Simulation summary

Within r2SCAN+rVV10, a two-dimensional (2D) nanosheet of rhombohedral TaS2 (R-3m) (2 layers thick) is found to have an electronic density of states near the Fermi level (within about 0.2 eV) of 0.511 states/eV per atom. Within optB88-vdW, a film, in (101) orientation, of Co2B (roughly 8 Å in thickness, outermost B sites occupied by C) is found to have an electronic density of states near the Fermi level (within about 0.2 eV) of 1.183 states/eV per atom, a spin polarization near EF of -54.26 % and a maximum site-projected spin moment of 1.119 μ_B. Within revPBE, the (110) surface plane of rock salt InP (Fm-3m) (5.8-Å-thick slab) is found to have an electronic density of states near the Fermi level (within about 0.2 eV) of 0.767 states/eV per atom. Within r²SCAN, a film, in (110) orientation, of PtNiZn2 (~9 Å slab cut parallel to {101} of the tetragonal parent structure, with Cu occupying the outermost Ni sites) is found to have an electronic density of states near the Fermi level (within about 0.2 eV) of 0.286 states/eV per atom.